Ca6SSe5 (C2/m) by r²SCAN => average bond length from Ca to its 6 closest atoms 2.948 angstrom